[LDA] TiRhCoCu [F-43m, cubic]: formation energy = -0.3 eV/atom
[WC] BaLuTe2F [P4/mmm, tetragonal]: elastic constant C33 = 139.8 GPa, elastic constant C44 = 19.43 GPa, Poisson's ratio (Hill average) = 0.257, longitudinal speed of sound in a polycrystal = 3.821 km/s, transverse speed of sound in a polycrystal = 2.185 km/s, elastic Debye temperature = 233.2 K
[optB88-vdW] LiTaTe2 [P6_3/mmc, hexagonal]: volume = 23 Å³/atom
[DD-r²SCANH] Ba2TlSbO6 [R-3, rhombohedral]: calculated smallest direct gap = 2.287 eV
[r²SCAN] CuAlSeS [P-4, tetragonal]: formation energy = -0.9 eV/atom
[PBEsol] VF3 (vanadium(III) fluoride), 2D slab: density of states within about 0.2 eV of the Fermi level = 0.870 states/eV per atom, spin polarisation near the Fermi level = 100 %, largest spin moment on one atom = 1.541 μB
[r²SCAN] Ti4CrPt3 [P4/mmm, tetragonal], lattice fixed to that of Ti4CrNi3: density of states within about 0.2 eV of the Fermi level = 0.935 states/eV per atom
[PBEsol+SOC] ScFeC2 [P4/nmm, tetragonal]: density of states within about 0.2 eV of the Fermi level = 0.476 states/eV per atom, largest spin moment on one atom = 0.834 μB, largest orbital moment on one atom, in size = 0.018 μB